We ran LDA on a (010) slab of Mg1 S3 Zn2 (#8) (5.7 Å film) and found that its average nearest-neighbor distance ⟨d$_{NN}$⟩ is 2.267 Å, its film thickness measured between the outermost atomic centers is 3.989 Å and its shortest interatomic contact is 2.216 Å.

When the (110) surface of zinc-blende MgSe (F-43m) (10.5 Å film) is calculated with PBEsol, the average nearest-neighbor distance ⟨d$_{NN}$⟩ is 2.528 Å, the film thickness measured between the outermost atomic centers is 8.678 Å and the shortest interatomic contact is 2.494 Å.

When a sheet of CrOCl (Pmmn) (2 layers) is calculated with rev-vdW-DF2, the average nearest-neighbor distance ⟨d$_{NN}$⟩ is 2.091 Å, the vertical height h between the lowest and highest atoms is 12.86 Å and the mean interlayer d-spacing is 7.774 Å.

When a sheet of WSSe (P3m1) (2 layers) is calculated with r2SCAN+D3(BJ), the average nearest-neighbor distance ⟨d$_{NN}$⟩ is 2.450 Å, the vertical height h between the lowest and highest atoms is 9.541 Å and the mean interlayer d-spacing is 6.256 Å.

We ran PBE on a (11-20) slab of ordered InP$_{0.5}$Sb$_{0.5}$ (#160) (4.4 Å film) and found that its average nearest-neighbor distance ⟨d$_{NN}$⟩ is 2.606 Å, its film thickness measured between the outermost atomic centers is 3.203 Å and its shortest interatomic contact is 2.526 Å.

When the (001) surface of CuS2 (Pa-3) (8.6 Å film) is calculated with r2SCAN, the average nearest-neighbor distance ⟨d$_{NN}$⟩ is 2.147 Å, the film thickness measured between the outermost atomic centers is 7.014 Å and the shortest interatomic contact is 2.023 Å.

We ran PBEsol on a (10-11) slab of Cu1 Mn4 (#166) (6.4 Å film) (remark: doubtful) and found that its average nearest-neighbor distance ⟨d$_{NN}$⟩ is 2.206 Å, its film thickness measured between the outermost atomic centers is 5.298 Å and its shortest interatomic contact is 2.080 Å.

We ran PBEsol on a (11-20) slab of Al1 Co1 (#187) (4.1 Å film) and found that its average nearest-neighbor distance ⟨d$_{NN}$⟩ is 2.356 Å, its film thickness measured between the outermost atomic centers is 2.835 Å and its shortest interatomic contact is 2.270 Å.

We ran PBE on a (100) film of MoPt (about 11 Å thick ({0001} on the underlying hexagonal axes), with Re for the outermost Mo) and found that its average nearest-neighbor distance ⟨d$_{NN}$⟩ is 2.675 Å, its vertical height h between the lowest and highest atoms is 8.937 Å and its distance from a substituted site to the nearest host atom in the film is 2.597 Å.

We ran r2SCAN on a (11-20) slab of ordered Zr$_{0.5}$Ti$_{0.5}$N (#166) (7.8 Å film) and found that its average nearest-neighbor distance ⟨d$_{NN}$⟩ is 2.068 Å, its film thickness measured between the outermost atomic centers is 6.161 Å and its shortest interatomic contact is 1.973 Å.

When a (11-20) slab of Ge1 Ni2 (#194) (7.9 Å film) is calculated with PBEsol, the average nearest-neighbor distance ⟨d$_{NN}$⟩ is 2.350 Å, the film thickness measured between the outermost atomic centers is 6.176 Å and the shortest interatomic contact is 2.257 Å.

When a (0001) slab of C40 HfSn$_{2}$ (12.8 Å film) is calculated with PBE, the average nearest-neighbor distance ⟨d$_{NN}$⟩ is 2.978 Å, the film thickness measured between the outermost atomic centers is 10.56 Å and the shortest interatomic contact is 2.899 Å.

We ran r2SCAN on a (11-20) slab of ordered Mg$_{0.5}$Cd$_{0.5}$S (#156) (4.1 Å film) and found that its average nearest-neighbor distance ⟨d$_{NN}$⟩ is 2.393 Å, its film thickness measured between the outermost atomic centers is 2.478 Å and its shortest interatomic contact is 2.365 Å.

We ran PBE on a (11-20) slab of Ni1 Pd1 (#187) (8.1 Å film) and found that its average nearest-neighbor distance ⟨d$_{NN}$⟩ is 2.474 Å, its film thickness measured between the outermost atomic centers is 6.933 Å and its shortest interatomic contact is 2.381 Å.

We ran r2SCAN on a (100) slab of B2 V3 (#127) (5.7 Å film) and found that its average nearest-neighbor distance ⟨d$_{NN}$⟩ is 2.022 Å, its film thickness measured between the outermost atomic centers is 4.579 Å and its shortest interatomic contact is 1.732 Å.

When a 2D sheet of Pt1 S2 Se2 Sn1 (#12) (2 layers) is calculated with PBE+D3(BJ), the average nearest-neighbor distance ⟨d$_{NN}$⟩ is 2.472 Å, the vertical height h between the lowest and highest atoms is 8.297 Å and the mean interlayer d-spacing is 5.407 Å.